Simulation summary

TiSiO4 [Cmmm] by hybrid DFT (HSE06) → calculated smallest direct gap 2.695 eV
MgGe2ZrO5 [P3m1] by r²SCAN+rVV10 → volume 15.1 Å³ per atom
ordered Na0.25Li1.75O [P-43m] by DFT (PBE) → volume 9.1 Å³ per atom
Mg4N4V [P-43m], +2.4% equibiaxial strain in (110) by DFT (PBEsol) → calculated band gap 0.00 eV
cubic HfO3Pb, starting symmetry: Pmmm by SevenNet-l3i5 (machine-learned potential) → Poisson's ratio (Hill average) 0.287, longitudinal speed of sound in a polycrystal 5.236 km/s, transverse speed of sound in a polycrystal 2.862 km/s, elastic Debye temperature 391.0 K
MoPtSi [F-43m] by DFT (PBE) → lowest optical phonon at the zone centre (negative if imaginary) 210.3 cm⁻¹
WSe3 [P6/mmm] by DFT (r2SCAN) → volume 32.2 Å³ per atom
TaZr2N3 [I4/mmm], +1.5% uniaxial strain along [100] by DFT (PBEsol) (remark: doubtful) → energy relative to the unstrained cell 1.962 meV/atom